Calculated properties

[r2SCAN+SOC] Ti2Sn in P63/mmc, +2.4% biaxial strain in the (10-10) plane: N(E) within ~0.2 eV of E_F = 0.554 states/eV per atom, strain energy = 14.60 meV atom⁻¹, half-trace of the in-plane stress tensor (compression negative) = 5.130 GPa